DFT results

At the HSE06 on r²SCAN geometries level, an O atom (bonded to 1 In and 2 Zn; 2.53 Å from the defect) at an O vacancy (charge +2; the missing O was bonded to 2 In and 2 Zn; nearest metals Zn at 2.3 Å, In at 2.3 Å, In at 2.3 Å, Zn at 2.8 Å and Zn at 3.2 Å) in In-Ga-Zn oxide (amorphous, 1:1:2 metal atomic ratio) (remark: such values missed their lab check; a learned potential made the glass) shows a ¹⁷O QCC (C_Q) of -4.13 MHz.
According to rev-vdW-DF2, Cu(dmap)2 adsorbed on Al-terminated θ-CuAl2(001) precovered with 16.4 H per nm² (1.83 nm² cell, dmap: 1-dimethylamino-2-propoxide) (remark: this method missed its lab check on clean surfaces; the surface itself rearranges; a bond is so stretched that an adsorbate may be little more than its pieces; the layer rearranges into a higher form than its reference, and a lower one may exist; an adsorbed state may be short-lived; it may split as it lands; may include a further rebuilding of the surface) has an adsorption energy E_ads (negative = bound) of -3.63 eV and an adsorption energy relative to that on the clean surface (positive = destabilized) of 1.21 eV.